Calculated properties

When the aqueous-phase ligand exchange equilibrium [Au(H2O)4]³⁺ + C3H4N2 ⇄ [Au(C3H4N2)(H2O)3]³⁺ + H2O (ligand, in any protonation state: imidazole) is calculated with PBE0-D3(BJ)/SMD//B3LYP-D4 with 12 explicit outer waters (remark: the same calculation in ωB97M-V/SMD missed its lab check; the method's mean absolute error on like measurements is 2.2 log units), the log10 of the complex formation constant at 25 °C is 13.4.
When the aqueous reaction of [Cu(C3H4N2)(H2O)2]⁺ with C3H4N2 to form [Cu(C3H4N2)2]⁺ and 2 H2O (ligand, in any protonation state: imidazole) is calculated with LC-ωPBE-D3(BJ)/SMD//B3LYP-D4 with no outer waters (remark: the same calculation in ωB97M-V/SMD missed its lab check; the method's mean absolute error on like measurements is 8.8 log units), the log10 of the complex formation constant at 25 °C is 9.1.
When the aqueous-phase conversion of [InF5(H2O)]²⁻ to [InF6]³⁻ by uptake of F⁻ and loss of H2O is calculated with LC-ωPBE-D3(BJ)/SMD//B3LYP-D4 with no outer waters (remark: the same calculation in ωB97M-V/SMD missed its lab check; the method's mean absolute error on like measurements is 8.8 log units), the log10 of the complex formation constant at 25 °C is 7.2.
When the complexation reaction [Cu(C2H3O2)(H2O)] + C2H3O2⁻ → [Cu(C2H3O2)2]⁻ + H2O in water (ligand, in any protonation state: acetate) is calculated with r2SCAN-D4/SMD//B3LYP-D4 with no outer waters (remark: the same calculation in ωB97M-V/SMD missed its lab check; the method's mean absolute error on like measurements is 8.8 log units), the log10 of the complex formation constant at 25 °C is 6.5.
When the aqueous-phase ligand substitution [Al(C5H7O2)(H2O)4]²⁺ + C5H7O2⁻ → [Al(C5H7O2)2(H2O)2]⁺ + 2 H2O (ligand, in any protonation state: acetylacetonate) is calculated with PBE0-D3(BJ)/SMD//B3LYP-D4 with no outer waters (remark: the same calculation in ωB97M-V/SMD missed its lab check; the method's mean absolute error on like measurements is 8.8 log units), the log10 of the complex formation constant at 25 °C is 20.6.
We ran PBE0-D3(BJ)/SMD//B3LYP-D4 with no outer waters on the displacement of H2O from [NiF3(H2O)3]⁻ by F⁻ to form [NiF4(H2O)2]²⁻ in water (remark: the same calculation in ωB97M-V/SMD missed its lab check; the method's mean absolute error on like measurements is 8.8 log units; a species may have a lower form) and found that its log10 of the complex formation constant at 25 °C is 6.2.
We ran ωB97M-V/SMD//B3LYP-D4 with 12 explicit outer waters on the aqueous equilibrium [Cu(H2O)4]⁺ + C3H2O4²⁻ ⇌ [Cu(C3H2O4)(H2O)2]⁻ + 2 H2O (ligand, in any protonation state: malonate) (remark: this method missed its lab check; the method's mean absolute error on like measurements is 1.8 log units) and found that its log10 of the complex formation constant at 25 °C is 3.4 and its standard free energy of reaction (ΔG°_r, 25 °C) is -19.5 kJ/mol.
When the aqueous equilibrium [GaF4(H2O)2]⁻ + F⁻ ⇌ [GaF5]²⁻ + 2 H2O is calculated with ωB97M-V/SMD//B3LYP-D4 with no outer waters (remark: this method missed its lab check; the method's mean absolute error on like measurements is 8.1 log units), the log10 of the complex formation constant at 25 °C is 12.3 and the standard free energy of reaction (ΔG°_r, 25 °C) is -70.2 kJ/mol.
When [ScF3(H2O)3] + F⁻ = [ScF4(H2O)2]⁻ + H2O in water is calculated with PBE0-D3(BJ)/SMD//B3LYP-D4 with 12 explicit outer waters (remark: the same calculation in ωB97M-V/SMD missed its lab check; the method's mean absolute error on like measurements is 2.2 log units), the log10 of the complex formation constant at 25 °C is 4.8.
We ran ωB97M-V/C-PCM//B3LYP-D4 with no outer waters on the aqueous-phase ligand exchange equilibrium [In(H2O)6]³⁺ + NH2OH ⇄ [In(NH2OH)(H2O)5]³⁺ + H2O (ligand, in any protonation state: hydroxylamine) (remark: the same calculation in ωB97M-V/SMD missed its lab check) and found that its log10 of the complex formation constant at 25 °C is 5.9.
When the aqueous equilibrium [In(C3H4N2)(H2O)5]³⁺ + C3H4N2 ⇌ [In(C3H4N2)2(H2O)4]³⁺ + H2O (ligand, in any protonation state: imidazole) is calculated with r2SCAN-D4/SMD//B3LYP-D4 with 12 explicit outer waters (remark: the same calculation in ωB97M-V/SMD missed its lab check; the method's mean absolute error on like measurements is 1.9 log units), the log10 of the complex formation constant at 25 °C is 3.0.
We ran ωB97M-V/SMD//B3LYP-D4 with no outer waters on NH2OH binding to [Mn(H2O)6]²⁺ in water (giving [Mn(NH2OH)(H2O)5]²⁺ + H2O) (ligand, in any protonation state: hydroxylamine) (remark: this method missed its lab check; the method's mean absolute error on like measurements is 8.1 log units) and found that its log10 of the complex formation constant at 25 °C is 0.2 and its standard free energy of reaction (ΔG°_r, 25 °C) is -1.2 kJ/mol.